DFT results

Cs2NaVO4 (P21/m); r2SCAN; mean Bader basin volume (Cs): 33.6 Å³; mean Bader basin volume (Na): 8.5 Å³; mean Bader basin volume (V): 7.5 Å³; mean Bader basin volume (O): 17.9 Å³
RbNpO2(NO3)3 (R-3c, no. 167); r²SCAN+U; mean Bader basin volume (Rb): 26.4 Å³; mean Bader basin volume (Np): 14.5 Å³; mean Bader basin volume (N): 6.1 Å³; mean Bader basin volume (O): 16.0 Å³
Y5Ru2Te2 (Cmce); r²SCAN+rVV10; mean Bader basin volume (Y): 17.1 Å³; mean Bader basin volume (Ru): 32.4 Å³; mean Bader basin volume (Te): 41.2 Å³
Mg2Cd3Se5 (I-4m2, no. 119); r²SCAN+rVV10; mean Bader basin volume (Mg): 6.8 Å³; mean Bader basin volume (Cd): 22.0 Å³; mean Bader basin volume (Se): 38.9 Å³
Gd2Ru3Ge5 (Ibam); r2SCAN; mean Bader basin volume (Gd): 17.0 Å³; mean Bader basin volume (Ru): 19.0 Å³; mean Bader basin volume (Ge): 17.2 Å³
BaMn(CO3)F2 (P6_3/m, no. 176); r²SCAN+U; mean Bader basin volume (Ba): 23.0 Å³; mean Bader basin volume (Mn): 10.1 Å³; mean Bader basin volume (C): 2.8 Å³; mean Bader basin volume (O): 12.9 Å³; mean Bader basin volume (F): 14.2 Å³
SrMg3Au2 (P6/mmm, no. 191); r2SCAN; mean Bader basin volume (Sr): 20.7 Å³; mean Bader basin volume (Mg): 9.9 Å³; mean Bader basin volume (Au): 44.3 Å³
La6PSe2S3 (C2/m, no. 12); r²SCAN+rVV10; mean Bader basin volume (La): 22.8 Å³; mean Bader basin volume (P): 31.8 Å³; mean Bader basin volume (Se): 32.3 Å³; mean Bader basin volume (S): 28.5 Å³
Ca20Ge9Si3O44 (P1, no. 1); r2SCAN; mean Bader basin volume (Ca): 12.0 Å³; mean Bader basin volume (Ge): 8.1 Å³; mean Bader basin volume (Si): 2.9 Å³; mean Bader basin volume (O): 15.9 Å³
Mg4Zn5 (I4/mmm, no. 139); r2SCAN; mean Bader basin volume (Mg): 7.9 Å³; mean Bader basin volume (Zn): 23.2 Å³
MnCo2 (P-3m1); r2SCAN; mean Bader basin volume (Mn): 11.1 Å³; mean Bader basin volume (Co): 12.2 Å³
Ba2Ho(BO3)2Cl (P2_1/m, no. 11); r2SCAN; mean Bader basin volume (Ba): 24.9 Å³; mean Bader basin volume (Ho): 12.7 Å³; mean Bader basin volume (B): 1.7 Å³; mean Bader basin volume (O): 15.4 Å³; mean Bader basin volume (Cl): 32.5 Å³
Pr2Re3Si5 (P4/mnc, no. 128); r2SCAN; mean Bader basin volume (Pr): 19.1 Å³; mean Bader basin volume (Re): 19.8 Å³; mean Bader basin volume (Si): 15.4 Å³
BaCuNpSe3 (P2_1/m, no. 11); r²SCAN+rVV10; mean Bader basin volume (Ba): 26.9 Å³; mean Bader basin volume (Cu): 14.8 Å³; mean Bader basin volume (Np): 21.3 Å³; mean Bader basin volume (Se): 32.1 Å³
Na2PbMnCl6 (R3); r²SCAN+U+rVV10; mean Bader basin volume (Na): 9.1 Å³; mean Bader basin volume (Pb): 24.3 Å³; mean Bader basin volume (Mn): 11.6 Å³; mean Bader basin volume (Cl): 32.7 Å³
ScPt2Al2 (P2_1/m, no. 11); r2SCAN; mean Bader basin volume (Sc): 10.9 Å³; mean Bader basin volume (Pt): 30.6 Å³; mean Bader basin volume (Al): 7.1 Å³
HfFeB4 (Pbam, no. 55); r2SCAN; mean Bader basin volume (Hf): 11.2 Å³; mean Bader basin volume (Fe): 9.1 Å³; mean Bader basin volume (B): 7.9 Å³
Sc4C2BiSb (P-6m2, no. 187); r2SCAN; mean Bader basin volume (Sc): 10.9 Å³; mean Bader basin volume (C): 18.8 Å³; mean Bader basin volume (Bi): 33.9 Å³; mean Bader basin volume (Sb): 32.2 Å³
VNiPd (Pmmn, no. 59); r2SCAN; mean Bader basin volume (V): 9.8 Å³; mean Bader basin volume (Ni): 12.3 Å³; mean Bader basin volume (Pd): 16.3 Å³
LiAgF5 (I-4); r2SCAN; mean Bader basin volume (Li): 3.2 Å³; mean Bader basin volume (Ag): 10.7 Å³; mean Bader basin volume (F): 15.0 Å³
C4H4N2O2 (Pbca, no. 61); r²SCAN+rVV10; mean Bader basin volume (C): 7.1 Å³; mean Bader basin volume (H): 3.6 Å³; mean Bader basin volume (O): 15.0 Å³; mean Bader basin volume (N): 21.1 Å³
RbBaDyBr6 (P-31c, no. 163); r²SCAN+rVV10; mean Bader basin volume (Rb): 29.6 Å³; mean Bader basin volume (Ba): 29.0 Å³; mean Bader basin volume (Dy): 15.9 Å³; mean Bader basin volume (Br): 44.8 Å³
Pd5GaAl2 (Pbam, no. 55); r2SCAN; mean Bader basin volume (Pd): 18.0 Å³; mean Bader basin volume (Ga): 11.3 Å³; mean Bader basin volume (Al): 6.9 Å³
Ba2CoMoO6 (Fm-3m, no. 225); r²SCAN+U; mean Bader basin volume (Ba): 21.0 Å³; mean Bader basin volume (Co): 9.1 Å³; mean Bader basin volume (Mo): 8.3 Å³; mean Bader basin volume (O): 12.3 Å³
monoclinic LaMn7O12; r²SCAN+U; mean Bader basin volume (La): 16.2 Å³; mean Bader basin volume (Mn): 8.2 Å³; mean Bader basin volume (O): 11.4 Å³
CsAgPdF6 (P312, no. 149); r2SCAN; mean Bader basin volume (Cs): 37.8 Å³; mean Bader basin volume (Ag): 21.4 Å³; mean Bader basin volume (Pd): 10.5 Å³; mean Bader basin volume (F): 16.1 Å³
GdCu2ScO2Se2 (P4mm, no. 99); r2SCAN; mean Bader basin volume (Gd): 15.0 Å³; mean Bader basin volume (Cu): 12.9 Å³; mean Bader basin volume (Sc): 10.0 Å³; mean Bader basin volume (O): 12.1 Å³; mean Bader basin volume (Se): 25.6 Å³
Sr2Mg3Zn4 (Cmce, no. 64); r2SCAN; mean Bader basin volume (Sr): 21.3 Å³; mean Bader basin volume (Mg): 11.1 Å³; mean Bader basin volume (Zn): 34.2 Å³
RhZn6 (Cmmm, no. 65); r2SCAN; mean Bader basin volume (Rh): 18.2 Å³; mean Bader basin volume (Zn): 14.2 Å³
RbGeI3 (Pnma, no. 62); r²SCAN+rVV10; mean Bader basin volume (Rb): 29.0 Å³; mean Bader basin volume (Ge): 19.8 Å³; mean Bader basin volume (I): 47.1 Å³
Rb2TiTeSeS (C2/m, no. 12); r²SCAN+rVV10; mean Bader basin volume (Rb): 30.2 Å³; mean Bader basin volume (Ti): 11.3 Å³; mean Bader basin volume (Te): 55.8 Å³; mean Bader basin volume (Se): 41.8 Å³; mean Bader basin volume (S): 41.7 Å³
Ni3Cr2Ti(PO4)6 (R3, no. 146); r²SCAN+U; mean Bader basin volume (Ni): 8.3 Å³; mean Bader basin volume (Cr): 8.5 Å³; mean Bader basin volume (Ti): 6.8 Å³; mean Bader basin volume (P): 2.8 Å³; mean Bader basin volume (O): 14.5 Å³